First-principles data

Calculations on amorphous Si₀.₇La₀.₃O₁.₃₅N₀.₃₄ deposited on 4H-SiC with r2SCAN meta-GGA (remark: a learned potential made the glass) yield a dielectric layer mass density of 3.71 g/cc and an insulator's high-frequency relative permittivity ε_∞ of 3.07. Calculations on hexagonal NbN(101̄1)/TaN(101̄1) (P6̄m2), fit 2 with r²SCAN+rVV10 yield a W_sep of 5.71 J/m^2, a smallest cross-interface atomic separation of 2.21 Å and a work function difference (film minus the substrate) of -0.616 eV. With r2SCAN meta-GGA, we obtain for AgHf/amorphous Al₂O₃ (remark: a learned potential made the glass; this method failed a lab check: effective work function on HfO₂) an effective work function of the metal on the dielectric of 3.82 eV. Calculations on cubic CrN(100)/cubic SrZrO₃(100) with r²SCAN+rVV10 yield a W_sep of 2.67 J/m^2, a smallest cross-interface atomic separation of 2.08 Å and an interface dipole of 1.46 eV. Calculations on I41/a SrZnF4(001) on R-3c LaAlO3(01-12) with r²SCAN+rVV10 yield a smallest cross-interface atomic separation of 1.82 Å. With r²SCAN+rVV10, we obtain for cubic SrF₂(110)/cubic CdS(110) a W_sep of 0.727 J/m^2, a smallest cross-interface atomic separation of 2.30 Å and an interface dipole of -1.64 eV. With r²SCAN+rVV10 with HSE06 band edges, we obtain for a cubic BeSe(110)/sillenite Bi₁₂GeO₂₀(110) junction an E_v(film) - E_v(substrate) of 1.73 eV and an E_c(film) - E_c(substrate) of 1.70 eV. Calculations on cubic Fe6 H1 P2 (Fm3̄m, cubic) with r2SCAN meta-GGA yield a magnetic moment of 1.9 μ_B/atom. With HSE06 + spin-orbit coupling, we obtain for the InGaAs (In fraction 0.25)–AlAs heterointerface, coherently strained to (001)-oriented GaAs an E_c(second layer) - E_c(first layer) of 0.345 eV, an E_v(first layer) - E_v(second layer) of 0.677 eV, a calculated band gap of the first layer of 0.950 eV and a calculated band gap of the second layer of 1.97 eV. Calculations on fcc Rh(110) on a hexagonal AlN(112̄0) substrate with r²SCAN+rVV10 with HSE06 band edges (remark: this method failed a lab check: a barrier's change between two metals on one substrate) yield an E_c − E_F at the interface of 3.23 eV and an E_F − E_v at the interface of 2.41 eV. With r²SCAN+rVV10, we obtain for cubic GaN(111)A/hexagonal MoSe₂(0001) a smallest cross-interface atomic separation of 1.80 Å and an interface dipole of -0.0500 eV. With r²SCAN+rVV10 with HSE06 band edges, we obtain for fcc Pt(110) on an orthorhombic V₂MoO₈(010) substrate (remark: this method failed a lab check: a barrier's change between two metals on one substrate) an E_c − E_F at the interface of -0.0192 eV and an E_F − E_v at the interface of 1.97 eV. Calculations on cubic Xe(100)/sillenite Bi₁₂GeO₂₀(100) with r²SCAN+rVV10 yield a W_sep of 0.164 J/m^2, a smallest cross-interface atomic separation of 3.44 Å and an interface dipole of -0.184 eV. Calculations on cubic Laves phase ZrW₂(110)/cubic AlP(110) with r²SCAN+rVV10 (remark: this method failed a lab check: work of separation) yield a W_sep of 3.56 J/m^2. With r²SCAN+rVV10, we obtain for Fm-3m NaCl(110) on R-3m Sr3V2O8(0001), fit 2 a W_sep of 0.689 J/m^2, a smallest cross-interface atomic separation of 2.24 Å and an interface dipole of 2.16 eV. With r²SCAN+rVV10 with HSE06 band edges, we obtain for a hexagonal BaAgSb(0001)/λ-NdBO₃(100) junction (remark: 4f levels left out) an E_v(film) - E_v(substrate) of 4.96 eV and an E_c(film) - E_c(substrate) of -1.11 eV.